Computed values

According to RPBE on rescaled r2SCAN geometries, a free-standing 2.88 nm thick (101) film of Al3Ti [I4/mmm] (D022 structure, 33 atomic layers, both faces Al-terminated and cut 0.87 Å above the next Al layer) (remark: not checked against measurements) has an excess energy over the bulk crystal (0 K, surplus atoms referred to Al metal) of 0.099 eV/atom and an excess energy per nominal surface area (0 K, surplus atoms referred to Al metal) of 1.42 J/m². At the r²SCAN level, an isolated [100] wire in vacuum, 0.96 nm in diameter, of Mo3Si [Pm-3n, no. 223] (modeled as a periodic Mo18Si6 cell of 24 atoms) (remark: not checked against measurements; magnetic here, unlike the bulk, perhaps spuriously) shows an excess energy over the bulk crystal (0 K) of 1.166 eV/atom and an excess energy per nominal surface area (0 K) of 3.05 J/m². At the r²SCAN level, an isolated [10-10] wire in vacuum, 0.74 nm in diameter, of Ni2Al3 [P-3m1, no. 164] (modeled as a periodic Al14Ni8 cell of 22 atoms) (remark: not checked against measurements; partly reconstructed from the ideal cut; a lower structure may have been missed) shows an excess energy over the bulk crystal (0 K, surplus atoms referred to Al metal) of 0.877 eV/atom and an excess energy per nominal surface area (0 K, surplus atoms referred to Al metal) of 1.92 J/m². At the RPBE on rescaled r2SCAN geometries level, an unsupported 2-nm-thick nanosheet with (0001) faces, made of Cu2Al3 [P-3m1, no. 164] (20 atomic layers, Al termination top and bottom, bulk-truncated d12(Al–Cu) = 0.95 Å) (remark: not checked against measurements; run without spin, though it may be magnetic) shows an excess energy over the bulk crystal (0 K) of 0.096 eV/atom and an excess energy per nominal surface area (0 K) of 1.02 J/m². According to r²SCAN, an isolated [110] wire in vacuum, 0.44 nm in diameter, of Os2Al3 [I4/mmm, no. 139] (modeled as a periodic Al3Os2 cell of 5 atoms) (remark: not checked against measurements; partly reconstructed from the ideal cut; magnetic here, unlike the bulk, perhaps spuriously) has an excess energy over the bulk crystal (0 K) of 2.016 eV/atom and an excess energy per nominal surface area (0 K) of 2.63 J/m². At the RPBE on rescaled r2SCAN geometries level, an isolated [100] wire in vacuum, 0.45 nm in diameter, of Pt2Si [I4/mmm, no. 139] (modeled as a periodic Pt2Si2 cell of 4 atoms) (remark: not checked against measurements) shows an excess energy over the bulk crystal (0 K, surplus atoms referred to diamond Si) of 0.964 eV/atom and an excess energy per nominal surface area (0 K, surplus atoms referred to diamond Si) of 1.09 J/m². According to r²SCAN, an isolated [100] wire in vacuum, 0.99 nm in diameter, of TaN [Fm-3m, no. 225] (modeled as a periodic Ta16N16 cell of 32 atoms) (remark: not checked against measurements; magnetic here, unlike the bulk, perhaps spuriously) has an excess energy over the bulk crystal (0 K) of 0.366 eV/atom and an excess energy per nominal surface area (0 K) of 1.37 J/m². At the RPBE on rescaled r2SCAN geometries level, an unsupported 2.34-nm-thick nanosheet with (110) faces, made of AuAl2 [Fm-3m, no. 225] (number of atomic layers N = 11) (remark: not checked against measurements) shows an excess energy over the bulk crystal (0 K) of 0.102 eV/atom and an excess energy per nominal surface area (0 K) of 1.02 J/m². At the RPBE on rescaled r2SCAN geometries level, an unsupported 0.73-nm-thick nanosheet with (001) faces, made of HfSi2 [Cmcm, no. 63] (number of atomic layers N = 4) (remark: not checked against measurements) shows an excess energy over the bulk crystal (0 K) of 0.380 eV/atom and an excess energy per nominal surface area (0 K) of 1.34 J/m². According to PBEsol on rescaled r2SCAN geometries, an unsupported 0.76-nm-thick nanosheet with (10-10) faces, made of Ti [P63/mmc, no. 194] (slab of 6 atomic layers cleaved to leave Ti 0.85 Å above the underlying plane on each face) (remark: not checked against measurements; the relaxation wasn't fully converged) has an excess energy over the bulk crystal (0 K) of 0.610 eV/atom and an excess energy per nominal surface area (0 K) of 2.20 J/m². At the r²SCAN level, an unsupported 0.81-nm-thick nanosheet with (101) faces, made of Al3Hf [I4/mmm, no. 139] (D0₂₂ structure, 9 atomic layers, Al-terminated on both faces with the cut 0.90 Å above the next Al layer) (remark: not checked against measurements; partly reconstructed from the ideal cut) shows an excess energy over the bulk crystal (0 K, surplus atoms referred to Al metal) of 0.403 eV/atom and an excess energy per nominal surface area (0 K, surplus atoms referred to Al metal) of 1.53 J/m². According to PBEsol on rescaled r2SCAN geometries, a free-standing 1.13 nm thick (10-11) film of TaSi2 [P6222] (29 atomic layers, both faces Si-terminated and cut 0.67 Å above the next Si layer) (remark: not checked against measurements) has an excess energy over the bulk crystal (0 K, surplus atoms referred to diamond Si) of 0.346 eV/atom and an excess energy per nominal surface area (0 K, surplus atoms referred to diamond Si) of 2.18 J/m². At the r²SCAN level, a free-standing 0.37 nm thick (010) film of Ni2Si [Pnma] (2 atomic layers) (remark: not checked against measurements) shows an excess energy over the bulk crystal (0 K) of 0.768 eV/atom and an excess energy per nominal surface area (0 K) of 2.14 J/m². According to PBEsol on rescaled r2SCAN geometries, a free-standing 0.49 nm diameter [001] nanowire of Cu3Al [Pmmn] (with the a axis shorter than b, 7 atoms per repeat, as Al2Cu5) (remark: not checked against measurements; partly reconstructed from the ideal cut; run without spin, though it may be magnetic) has an excess energy over the bulk crystal (0 K, surplus atoms referred to Al metal) of 1.239 eV/atom and an excess energy per nominal surface area (0 K, surplus atoms referred to Al metal) of 2.03 J/m². According to RPBE on rescaled PBEsol geometries, an isolated [111] wire in vacuum, 0.47 nm in diameter, of Co [Fm-3m, no. 225] (10 atoms in one repeat length) (remark: not checked against measurements; partly reconstructed from the ideal cut) has an excess energy over the bulk crystal (0 K) of 1.302 eV/atom and an excess energy per nominal surface area (0 K) of 2.24 J/m². At the PBEsol on rescaled r2SCAN geometries level, an unsupported 1.48-nm-thick nanosheet with (01-12) faces, made of Pt2Al3 [P-3m1, no. 164] (number of atomic layers N = 21) (remark: not checked against measurements) shows an excess energy over the bulk crystal (0 K) of 0.230 eV/atom and an excess energy per nominal surface area (0 K) of 1.72 J/m². At the PBEsol on rescaled r2SCAN geometries level, an isolated [0001] wire in vacuum, 0.45 nm in diameter, of Al3Ir [P63/mmc, no. 194] (modeled as a periodic Al6Ir2 cell of 8 atoms) (remark: not checked against measurements; partly reconstructed from the ideal cut; run without spin, though it may be magnetic) shows an excess energy over the bulk crystal (0 K) of 1.633 eV/atom and an excess energy per nominal surface area (0 K) of 1.92 J/m². At the r²SCAN level, an unsupported 1.25-nm-thick nanosheet with (0001) faces, made of Pd2Si [P-62m, no. 189] (7-atomic-layer slab, Pd/Si termination on both sides, each cut 1.75 Å above the adjacent Pd/Si layer) (remark: not checked against measurements) shows an excess energy over the bulk crystal (0 K, surplus atoms referred to diamond Si) of 0.198 eV/atom and an excess energy per nominal surface area (0 K, surplus atoms referred to diamond Si) of 1.40 J/m². At the r2SCAN on rescaled PBEsol geometries level, a free-standing 0.73 nm thick (110) film of Ni [Fm-3m] (6 atomic layers) (remark: not checked against measurements) shows an excess energy over the bulk crystal (0 K) of 0.443 eV/atom and an excess energy per nominal surface area (0 K) of 2.49 J/m². At the r²SCAN level, an isolated [100] wire in vacuum, 0.76 nm in diameter, of HfN [Fm-3m, no. 225] (modeled as a periodic Hf9N9 cell of 18 atoms) (remark: not checked against measurements) shows an excess energy over the bulk crystal (0 K) of 0.806 eV/atom and an excess energy per nominal surface area (0 K) of 2.15 J/m². At the PBEsol on rescaled r2SCAN geometries level, an isolated [0001] wire in vacuum, 0.82 nm in diameter, of Pd2Al3 [P-3m1, no. 164] (modeled as a periodic Al10Pd7 cell of 17 atoms) (remark: not checked against measurements) shows an excess energy over the bulk crystal (0 K, surplus atoms referred to Pd metal) of 0.796 eV/atom and an excess energy per nominal surface area (0 K, surplus atoms referred to Pd metal) of 1.65 J/m². According to RPBE on rescaled r2SCAN geometries, a free-standing 0.97 nm diameter [100] nanowire of PdSi [Pnma] (28 atoms per repeat, as Pd14Si14) (remark: not checked against measurements; partly reconstructed from the ideal cut) has an excess energy over the bulk crystal (0 K) of 0.391 eV/atom and an excess energy per nominal surface area (0 K) of 1.00 J/m². According to PBEsol on rescaled r2SCAN geometries, an unsupported 0.44-nm-thick nanosheet with (10-10) faces, made of Ta2N [P-3m1, no. 164] (5 atomic layers, symmetric Ta termination, as-cut d12 = 0.89 Å to the subsurface Ta layer) (remark: not checked against measurements) has an excess energy over the bulk crystal (0 K, surplus atoms referred to Ta metal) of 1.099 eV/atom and an excess energy per nominal surface area (0 K, surplus atoms referred to Ta metal) of 2.95 J/m². According to PBEsol on rescaled r2SCAN geometries, an unsupported 0.71-nm-thick nanosheet with (001) faces, made of TiSi2 [Cmcm, no. 63] (number of atomic layers N = 4) (remark: not checked against measurements) has an excess energy over the bulk crystal (0 K) of 0.461 eV/atom and an excess energy per nominal surface area (0 K) of 1.88 J/m². According to r²SCAN, an isolated [100] wire in vacuum, 1.52 nm in diameter, of OsSi [Pm-3m, no. 221] (modeled as a periodic Os21Si21 cell of 42 atoms) (remark: not checked against measurements) has an excess energy over the bulk crystal (0 K) of 0.536 eV/atom and an excess energy per nominal surface area (0 K) of 2.57 J/m². At the r²SCAN level, an isolated [100] wire in vacuum, 0.81 nm in diameter, of IrSi [Pnma, no. 62] (modeled as a periodic Ir10Si10 cell of 20 atoms) (remark: not checked against measurements; partly reconstructed from the ideal cut) shows an excess energy over the bulk crystal (0 K) of 0.931 eV/atom and an excess energy per nominal surface area (0 K) of 2.12 J/m².